Computed values

SrAg2SiS3Se (P1); r2SCAN; E_f -1.00 eV atom⁻¹